When an In-for-Zn substitution (In(Zn)) in monoclinic O₅SiTiZn (Cc, monoclinic) (sublattice concentration 1/4) is calculated with SevenNet-l3i5 (machine-learned potential), the ΔE_sub is 0.74 eV.
We ran PBEsol on a Pb-for-In substitution (Pb(In)) (5-fold site) in orthorhombic BaIn₂IrPd (Cmme, orthorhombic) (sublattice concentration 1/12) and found that its density of states within about 0.4 eV of the Fermi energy is 0.564 states/eV per atom.
When a Nb-for-Mo substitution (Nb(Mo)) in tetragonal CuMo (P4/mmm, tetragonal) (sublattice concentration 1/16) is calculated with r2SCAN, the ΔE_sub is -0.30 eV.
We ran r2SCAN on a Mg-for-Ta substitution (Mg(Ta)) in cubic Laves phase Cr₂Ta (sublattice concentration 1/8) and found that its density of states within about 0.4 eV of the Fermi energy is 0.713 states/eV per atom.
When tetragonal Al₄ScY₅ (110) (P4/mmm, tetragonal) (slab thickness = 10.1 Å) is calculated with r2SCAN, the density of states within about 0.2 eV of the Fermi energy is 0.851 states/eV per atom.
We ran r2SCAN on the (001) surface of CsAuSe3 (C2/c) (3.5 Å film) and found that its calculated band gap Eg is 2.08 eV.
We ran r2SCAN on a Li-for-Au substitution (Li(Au)) in rhombohedral Al₇Au₂Y₃ (R-3m, rhombohedral) (16.7% Li substitution) and found that its a is 5.530 Å, its unit cell dimension c is 26.09 Å, its average distance from the impurity site to the 6 nearest atoms is 2.693 Å and its ΔV/V (per-atom volumes) is -0.195 %.
When an As-for-Te substitution (As(Te)) (site 2 of 2) in trigonal NbSe₃TeW (P3m1, trigonal) (sublattice concentration 1/6) is calculated with OFR2, the density of states within about 0.4 eV of the Fermi energy is 0.560 states/eV per atom.
When anti-bixbyite Mg₃N₂ is calculated with SCAN+rVV10, the calculated widest gap in the density of states around EF is 2.166 eV and the calculated energy gap between occupied and unoccupied states is 2.166 eV. As measured, Mg3N2 (Ia-3) has a band gap of 2.8 eV (anti-bixbyite).
When a neutral O vacancy (site 1 of 3) in SrSnO3 (P21/m) (30-atom cell, from the pure elements) is calculated with PBEsol+D3(BJ) (remark: doubtful: it includes the strain energy of another functional's geometry), the E_f is 2.73 eV.
We ran LDA on rhombohedral BiInO₃ (11-20) (R3c, rhombohedral) (slab thickness = 11.7 Å) (remark: doubtful: it includes the strain energy of another functional's geometry) and found that its surface energy γ is 1.17 J/m².
When a Ca-for-Ho substitution (Ca(Ho)) in tetragonal Bi₂ClHoO₄ (P4/mmm, tetragonal) (sublattice concentration 1/4) is calculated with PBEsol, the total spin magnetic moment of the cell is 13 μ_B and the highest spin magnetic moment among all atomic sites is 3.993 μ_B.
When a Li-for-Zn substitution (Li(Zn)) in chalcopyrite-type Sb₂SnZn (sublattice concentration 1/8) is calculated with HSE06 (remark: doubtful: it includes the strain energy of another functional's geometry), the ΔE_sub is 0.29 eV.
We ran WC+SOC on tetragonal GePdPt (P4/nmm, tetragonal) and found that its density of states within about 0.2 eV of the Fermi energy is 0.173 states/eV per atom.
We ran r2SCAN on tetragonal PdRh₂Ru (P4/mmm, tetragonal) and found that its calculated band gap Eg is 0.00 eV.
We ran HSE06 on an Al-for-Nb substitution (Al(Nb)) in lithium niobite (LiNbO₂) (sublattice concentration 1/8) and found that its calculated widest gap in the density of states around EF is 0.550 eV and its calculated energy gap between occupied and unoccupied states is 0.131 eV.